Formula, Space group, Method, Total magnetic moment per atom [μB/atom]
Li₁₇Sr₆Si₇, Fm3̄m, r2SCAN, 0.03
hexagonal C40 titanium disilicide, -, r2SCAN, 0.00
KPbLaCl6, P-6, r2SCAN+rVV10, 0.00
Lu5Pd2Bi, I4/mcm, r2SCAN+rVV10, 0.00